Simulation summary

DFT-r2SCAN gives monoclinic Ag₂TaSbO₆ in C2/m a heat of formation of -1.7 eV atom⁻¹.
DFT-r2SCAN predicts that an orthorhombic Fe₂P(001) slab has a vacuum work function of 4.6 eV.